Simulation summary

Crystal, Case, Functional, Remark, Ru 3d5/2 core-level shift with respect to the substrate line [eV]
"bare, unpassivated (110) RuAl", "surface Ru atom (bonded to 6 Al and 4 Ru, and to N of the adsorbate; 0.1 Å above the adsorbate-free surface's top heavy atom) beside reacted Sn(NMe2)4 (split into C6H18N3Sn (on Al and Ru) and C2H6N (on Al and Ru)), coverage 1.00 per nm²", RPBE ΔSCF on r2SCAN+rVV10 geometries, "its lab check passed, but had no case like this; other products may be lower", 0.05